Computed values

- NbW2Si6 (space group Fmmm), (001) surface, 6.8 Å film: DFT (PBEsol) workfunction 4.53 eV
- MnP-type NiGe, (100)-oriented surface, film thickness 8.0 Å: DFT (PBEsol) workfunction 4.71 eV